Calculated properties

Calculations on As at the Ge position (AsGe) (next to 4 Si) in ordered Si0.5Ge0.5 [P-3m1, trigonal] (1-in-16 replacement) with PBE yield a ΔE_sub of 0.52 eV.
Calculations on Fe at the Mo position (FeMo) (site 2 of 2) in TiMo2NbS8 [P3m1, trigonal] (1-in-6 replacement) with LDA (remark: doubtful: it includes the strain energy of another functional's geometry) yield a ΔE_sub of 2.85 eV.